With r2SCAN+rVV10, we obtain for the band of the bend of OH bonded to Si (one mode per cell) at the reacting site before the step Hf-O-H* + GaMe3 → Hf-O-GaMe2* + CH4 (earlier: HfCl4 binds at O-H and loses Cl as HCl, then H2O replaces the grafted group's Cl with OH, releasing HCl (three times)) on Q³ α-cristobalite SiO$_{2}$(101) surface (4.9 SiOH nm⁻²) (cell area 1.6 nm²) (remark: such values missed their lab check in r2SCAN+rVV10) a harmonic frequency of 1087 cm^-1 and a harmonic wavenumber with deuterium substituted for hydrogen of 808 cm^-1.
Calculations on the band of the symmetric C-O stretch of O bonded to C and Hf (mixed with the C-C stretch of C bonded to C and two O; one mode per cell) at the reacting site after the step OH* + CF3COOH → O2CCF3* + H2O on hydroxylated monoclinic HfO2(-111), with 2.3 terminal OH and 2.3 bridging OH per nm² (1.3 nm² cell) with PBEsol (remark: such values missed their lab check in r2SCAN+rVV10; the product may have lower forms) yield a harmonic frequency of 1429 cm^-1.
With PBEsol at r2SCAN's lattice, we obtain for germanium replacing gallium adjacent to magnesium replacing gallium in wurtzite GaN (P6$_{3}$mc, No. 186) (charge 0, C1 symmetry, local vibrational mode: the 2nd highest of 4, in a phonon gap) (remark: its lab check passed, but had no case like this) a harmonic vibrational frequency of 366 cm^-1.
With rev-vdW-DF2, we obtain for the band of the Si-Cl stretch of Cl bonded to Si (one mode per cell) at the reacting site after the step HfCl4 → HfCl3* + Cl* on Si(100)-p(2×2) (clean, buckled dimers) (cell area 1.2 nm²) (remark: the product may have lower forms) a harmonic frequency of 503 cm^-1.
With r2SCAN+rVV10, we obtain for the band of the symmetric Ru-C stretch of CH2 bonded to C and three Ru (mixed with the skeletal bend at Ru bonded to C and 9 Ru; one mode per cell) at the reacting site after the step ZnEt2 → ZnEt* + Et* on clean Ru(0001) (cell area 1.0 nm²) (remark: such values missed their lab check in r2SCAN+rVV10; the product may have lower forms) a harmonic frequency of 363 cm^-1 and a harmonic wavenumber with deuterium substituted for hydrogen of 340 cm^-1.
With PBEsol at r2SCAN's lattice, we obtain for hafnium replacing aluminum adjacent to an oxygen self-interstitial in sapphire (Al$_{2}$O$_{3}$) (charge +2, C1 symmetry, local vibrational mode: the only one, mainly a stretch of O-O) (remark: its lab check passed, but had no case like this) a harmonic vibrational frequency of 1019 cm^-1.
With PBEsol, we obtain for the band of the bend of IrH bonded to 9 Ir and Si (the higher in wavenumber of 2 such; one mode per cell) at the reacting site before the step SiH2Cl* → SiH2* + Cl* (earlier: SiH2Cl2 dissociates at its bond to Cl) on clean Ir(111) (cell area 1.0 nm²) (remark: such values missed their lab check in r2SCAN+rVV10; one H had left the Si atom beforehand, which the equation doesn't show) a harmonic frequency of 370 cm^-1.
With r2SCAN+rVV10, we obtain for the band of the Ga-O stretch of O bonded to Al, Ga and In (mixed with the Al-O stretch of O bonded to Al, Ga and In; skeletal bend at In bonded to five O; one mode per cell) at the reacting site before the step O-H* + O-AlMe2* → (O)2AlMe* + CH4 (earlier: AlMe3 monomer binds at O-H and loses Me as CH4) on OH-terminated amorphous InGaZnO$_{4}$ (6.9 OH nm⁻²) (cell area 1.2 nm²) (remark: such values missed their lab check in r2SCAN+rVV10; one small patch, and a learned potential made the glass; noisy force constants) a harmonic frequency of 779 cm^-1 and a harmonic wavenumber with deuterium substituted for hydrogen of 786 cm^-1.